amorphous SiO2 surface with 4.1 OH groups per nm², band of the antisymmetric Si-Cl stretch of Cl bonded to Si (the lower in wavenumber of 2 such; one mode per cell) at the reacting site after the step O-H* + SiCl4 → O-SiCl3* + HCl, simulation cell of 1.5 nm²
functional: r2SCAN+rVV10
remark: such values missed their lab check in r2SCAN+rVV10; one small patch, and a learned potential made the glass; the product may have lower forms
ω_harm: 595 cm-1
harmonic band position after H → D exchange: 594 cm-1